OH-terminated α-cristobalite SiO₂(101) with 4.9 single Si-OH groups per nm², band of the rock of CH3 bonded to Si (the highest in wavenumber of 3 such; 3 modes per cell) at the reacting site before the step O-SiMe3* + WF6 → O-WF5* + SiMe3F (earlier: SiMe3(NMe2) binds at O-H and loses NMe2 as HNMe2), in-plane cell area of 1.6 nm² / r2SCAN+rVV10 (remark: such values missed their lab check in r2SCAN+rVV10) / harmonic wavenumber of the band's lowest mode: 852 cm-1 / harmonic wavenumber of the band's highest mode: 874 cm-1 / harmonic wavenumber (as seen by a field normal to the surface): 874 cm-1 / harmonic wavenumber (as seen by a field parallel to the surface): 856 cm-1